Simulation summary

(0001)-oriented alpha-quartz silica surface, 9.1 Å thick; PBE+D3(BJ) (remark: doubtful: it includes the strain energy of another functional's geometry); surface energy 2.36 J/m2; vs measured: SiO2 (quartz, P3121): mean surface energy = 0.78 J/m² (powder)
(0001)-oriented hcp iron surface, 3.8 Å thick; PBEsol (remark: doubtful: it includes the strain energy of another functional's geometry); surface energy 3.19 J/m2; vs measured: Fe (phase not stated): mean surface energy = 1.95 J/m² (crystal-vapour)
LaLuO3 in P21/m, (001) surface, 13.3 Å film; r²SCAN; surface energy 1.85 J/m2
(110)-oriented β-gallium nitride surface, 6.4 Å thick; vdW-DF-cx (remark: doubtful: it includes the strain energy of another functional's geometry); surface energy 2.02 J/m2
(001)-oriented tricobalt tetraselenide surface in C2/m, monoclinic, 10.6 Å thick; rSCAN (remark: doubtful: it includes the strain energy of another functional's geometry); surface energy 1.25 J/m2
hexagonal La2O3 in P-3m1, (10-11) surface, 8.9 Å film; vdW-DF2; surface energy 1.30 J/m2
(010)-oriented pentalithium aluminate surface in Pmmn, orthorhombic, 12.8 Å thick; TPSS (remark: doubtful: it includes the strain energy of another functional's geometry); surface energy 0.95 J/m2
HfTiGe2 in Amm2, (010) surface, 3.8 Å film; AM05 (remark: doubtful: it includes the strain energy of another functional's geometry); surface energy 1.92 J/m2
(11-20)-oriented Mg3SSe2 surface in P3m1, trigonal, 6.2 Å thick; LDA (remark: doubtful: it includes the strain energy of another functional's geometry); surface energy 0.66 J/m2
(010)-oriented HfTiSi4 surface in Amm2, orthorhombic, 3.6 Å thick; r²SCAN (remark: doubtful: it includes the strain energy of another functional's geometry); surface energy 2.13 J/m2
(11-20)-oriented AuAg3 surface in R-3m, rhombohedral, 7.4 Å thick; EAM (force field); surface energy 1.10 J/m2
(10-10)-oriented HfZr2S6 surface in P-3m1, trigonal, 8.1 Å thick; rVV10 (remark: doubtful: it includes the strain energy of another functional's geometry); surface energy 0.33 J/m2
(10-10)-oriented hcp nickel surface in P63/mmc, hexagonal, 12.9 Å thick; EAM (force field); surface energy 1.84 J/m2; vs measured: Ni (Fm-3m): mean surface energy = 2.28 J/m²
wurtzite InAs in P63mc, (11-20) surface, 8.7 Å film; PET-OMAD-S+D3(BJ) (machine-learned potential); surface energy 0.72 J/m2; vs measured: InAs (F-43m): surface energy = 0.43 J/m² (single crystal, (110) face, indentation)
(010)-oriented In2GaAlAs4 surface in Cm, monoclinic, 4.2 Å thick; r²SCAN (remark: doubtful: it includes the strain energy of another functional's geometry); surface energy 0.53 J/m2
wurtzite AlSb in P63mc, (11-20) surface, 10.9 Å film; PBEsol+D3(BJ) (remark: doubtful: it includes the strain energy of another functional's geometry); surface energy 0.78 J/m2
(10-10)-oriented 2H-aluminum nitride surface, 13.6 Å thick; MEAM (force field); surface energy 1.61 J/m2
(100)-oriented SnGeO4 surface in P-421m, tetragonal, 6.9 Å thick; optB88-vdW (remark: doubtful: it includes the strain energy of another functional's geometry); surface energy 1.10 J/m2
(010)-oriented W3Ge2Si4 surface in C2/m, monoclinic, 6.9 Å thick; PBE; surface energy 2.01 J/m2
(11-20)-oriented BeZn3S3Se surface in R3m, rhombohedral, 5.6 Å thick; LDA (remark: doubtful: it includes the strain energy of another functional's geometry); surface energy 0.72 J/m2
(100)-oriented InAl2SbAs2 surface in Imm2, orthorhombic, 8.4 Å thick; r²SCAN; surface energy 0.62 J/m2
(001)-oriented potassium iodide surface in Fm-3m, cubic, 10.5 Å thick; PBE; surface energy 0.08 J/m2; vs measured: surface energy = 0.139 J/m² ((001) face, extrapolated to 0 K, cleavage or contact angle)
(110)-oriented manganese aluminum surface in P4/mmm, tetragonal, 15.5 Å thick; PET-OMat-S (machine-learned potential); surface energy 1.82 J/m2
(111)-oriented fluorite cadmium fluoride surface, 19.0 Å thick; PBE; surface energy 0.32 J/m2
(11-20)-oriented InGa2As2Sb surface in P3m1, trigonal, 4.3 Å thick; r²SCAN; surface energy 0.37 J/m2
Cd3S2Se in P3m1, (11-20) surface, 6.4 Å film; LDA (remark: doubtful: it includes the strain energy of another functional's geometry); surface energy 0.49 J/m2
(010)-oriented orthorhombic molybdenum digermanide surface, 5.2 Å thick; PBE; surface energy 1.66 J/m2
(001)-oriented bcc indium surface, 9.3 Å thick; r²SCAN; surface energy 0.40 J/m2; vs measured: In (I4/mmm): mean surface energy = 0.63 J/m² (generally measured just below the melting point)
(10-10)-oriented wurtzite gallium antimonide surface, 7.5 Å thick; LDA (remark: doubtful: it includes the strain energy of another functional's geometry); surface energy 0.56 J/m2
(11-20)-oriented In2CN surface in R-3m, rhombohedral, 5.0 Å thick; PBE; surface energy 1.20 J/m2
(010)-oriented In3P2Sb surface in Imm2, orthorhombic, 19.3 Å thick; PET-MAD-S 1.6 (machine-learned potential); surface energy 0.72 J/m2
(11-20)-oriented InAlPSb surface in R3m, rhombohedral, 8.6 Å thick; PW91 (remark: doubtful: it includes the strain energy of another functional's geometry); surface energy 0.56 J/m2